First-principles data

According to r²SCAN+rVV10, C16H12BrN in C2 has an energy offset between the first and second valence bands of 0.01 eV.